V_O with added H near the a-HfO2/a-InGa3Zn2O8 interface (5.8 Å into the a-HfO2 from interface 1) was studied in HISS (remark: one site in one model; one charge is only metastable; the passivant doesn't stay bonded at the defect; the same calculation in HSE06 missed its lab check), where its (+3/+1) charge transition level above the VBM of amorphous InGa3Zn2O8 equals 4.02 eV.
O vacancy in the vicinity of the a-InGa3Zn2O8/a-Al2O3 interface (4.9 Å into the a-InGa3Zn2O8 from interface 1) was studied in TASK (remark: one site in one model; a metastable level in HSE06; the glass itself may hold the carrier; the same calculation in HSE06 missed its lab check), where its (+1/0) charge transition level above the VBM of amorphous InGa3Zn2O8 equals 1.96 eV.